First-principles data

Calculations on Pb6SSe3Te2 in No. 6 with GFN1-xTB (tight binding) yield an atomic volume of 27.0 Å³/atom.